Compound, Symmetry, Case, Functional, Remark, Result
wurtzite ZnO with tin substituted on 4.17% of cation sites and a compensating cation-vacancy concentration of 4.17% of cation sites, -, "cell relaxed to zero stress, single Zn44Sn2O48 SQS, all units switched together via the layered hexagonal phase", r2SCAN+rVV10, -, mean anion travel with respect to the cation sublattice 1.091 angstrom; effective charge per anion over the polarization reversal path -1.98 e
cobalt monosilicide, "P2_13, No. 198", "I_i, preferred site: substitutional I_Si with a Si_Co antisite and an off-lattice Co, nearest neighbours of I: 6 Co, 7 Si, I supplied by HI, H2 as by-product", DFT (r2SCAN), "not checked against measurements; the small cell strains the interstitial, raising its energy", solution energy E_sol excluding zero-point energy 12.36 eV; E_sol (with ZPE) 12.39 eV
the reaction Hf(NH2)Br3* + H* → Hf(NH2)Br2* + HBr* on Hf/N-terminated HfN(100), -, -, r2SCAN+rVV10//rev-vdW-DF2, "the same calculation in rev-vdW-DF2 missed its lab check; a lower path, on which other bonds change too, may exist; freeing the products takes more than this barrier; a reactant or product has no intact minimum", activation energy E_a (reference: reactants adsorbed separately) 3.61 eV
antipolar Pbca phase of Hf0.5Zr0.5O2 with Y substituted on 12.5% of the cation sites and 3.12% of the O sites vacant for charge compensation, -, "in-plane cell vectors of the polar phase's (001) plane scaled by -2% biaxial strain, own orientation of lowest energy, one special quasi-random Hf14Zr14Y4O62 cell", r2SCAN+rVV10, -, average QTAIM atomic charge of Y 2.25 e; average QTAIM atomic charge of Hf 2.72 e; average QTAIM atomic charge of Zr 2.68 e; average QTAIM atomic charge of O -1.36 e
reaction of H3PO4 with Si(OH)3–OSiH3 (model compound for SiO2) that cleaves the Si–O linkage in aqueous solution, -, "no further explicit solvent waters, etchant at 1 M, associative pathway", ωB97M-V/SMD//B3LYP-D4, this method missed its lab check; the change with temperature is unreliable, Δ‡G at 80 °C (greatest increase from the reactants or any preceding local minimum) 89.5 kJ/mol; log10 of the Eyring rate constant per bond (s⁻¹) at 80 °C and 1 M etchant -0.4; Δ‡G at 160 °C (greatest increase from the reactants or any preceding local minimum) 105.3 kJ/mol; log10 of the Eyring rate constant per bond (s⁻¹) at 160 °C and 1 M etchant 0.3
zero-bias junction of w-Al0.67Sc0.33N(0001) with Ta-terminated TaN(111) on both sides, -, "8 cation planes thick, ordered alloy with zigzag chains of the rarer cation, rock-salt TaN strained to fit the film, abrupt single-domain model, polarized from bottom to top, with one N moved from the film's outermost layer into the electrode at the top interface, one per 55 Å², neutral cell", r2SCAN+rVV10, not checked against measurements; the electrode is strained by up to 5.4%; an electrode reconstructed; the defect may be spread over several sites, minimum vacancy–tantalum separation after structural relaxation 2.93 angstrom; minimum vacancy–scandium separation after structural relaxation 2.09 angstrom; minimum vacancy–nitrogen separation after structural relaxation 2.85 angstrom; minimum vacancy–aluminum separation after structural relaxation 1.68 angstrom; post-relaxation distance between the moved N and the closest Ta 2.00 angstrom; distance from the moved N to the nearest N (after relaxation) 2.57 Å
silicon carbide, "P6_3mc, No. 186", "Si knock-on, polytype 4H, PKA site: one of the inequivalent sites, coordination: 4 C, cell: 192 atoms, 0 K, recoil angle: ~3° to [000-1] and 68° to a bonded neighbor's direction, impact parameter: 0.2 Å to C at 3.1 Å along the recoil axis", r2SCAN molecular dynamics, -, maximum kinetic energy of any atom other than the PKA at a recoil energy of 11.9 eV 1.6 eV; maximum kinetic energy of any atom other than the PKA at a recoil energy of 14.3 eV 1.7 eV; maximum kinetic energy of any atom other than the PKA at a recoil energy of 17.2 eV 2.4 eV; maximum kinetic energy of any atom other than the PKA at a recoil energy of 20.6 eV 3.7 eV; maximum kinetic energy of any atom other than the PKA at a recoil energy of 24.8 eV 5.2 eV; maximum kinetic energy of any atom other than the PKA at a recoil energy of 29.7 eV 7.6 eV
Sr5Zr4O13 member of the Ruddlesden-Popper homologous series, -, "σ = 0, space group Cmc2_1, a ≤ b in the ideal RP cell, single domain, T = 0 K, clamped lattice", DFT (PBEsol), "not checked against measurements; the cell is polar, so this may be a frozen ferroelectric's response", "large-signal ε_r (E ∥ b, ±1 MV/cm) 34.1; field-induced polarization at 1 MV/cm along the b axis, for the stiffer field polarity 2.91 μC/cm²; ESD at 1 MV/cm along b (stiffer bias polarity) 1.45 J/cm³; b-axis polarization induced by a 1 MV/cm field of the softer polarity 2.94 μC/cm²; stored energy density at 1 MV/cm along the b axis for the softer field polarity 1.47 J/cm³"